DFT results

| Compound | Case | Method | Kinetic energy of Cu along the surface normal at t = 132.06 fs [eV] | Kinetic energy of Cu along the surface normal at t = 184.88 fs [eV] |
|---|---|---|---|---|
| H-modified Cu(111) (4.6 H nm⁻² added to the bare surface) | recoil ejection of Cu from the surface, 0 K, 0.66 nm² cell, one trajectory: Cu kicked outward along the normal with 5.359 eV, 9 Cu-Cu and 2 Cu-H bonds to the surface, 0.91 Å below the topmost atom | r2SCAN molecular dynamics | 0.45 | 0.23 |